compound, space group, theory, remark, volume per atom [Å³ per atom]
SiNH6F, "R3m, rhombohedral", r2SCAN+D3(BJ), doubtful: two programs disagree under rev-vdW-DF2, 9.7